Ca₂CdP₂ in Cmc2₁, #36 | r2SCAN | E_form: -1.09 eV atom⁻¹
Mn₂FeCr₃O₈ in R-3m, #166 | r²SCAN+U | E_form: -2.21 eV atom⁻¹